Computed values

the (001) chalcopyrite ZnSnAs₂ surface was studied in r²SCAN+rVV10, where its surface energy equals 0.88 J/m².
Within r2SCAN meta-GGA, GeIrO₃ (space group No. 2) is found to have an energy of formation of -1.27 eV per atom.